When a sheet of PbSnO2 (+1% biaxial strain in its plane) is calculated with PBE0@PBE (remark: doubtful), the IP is 6.60 eV.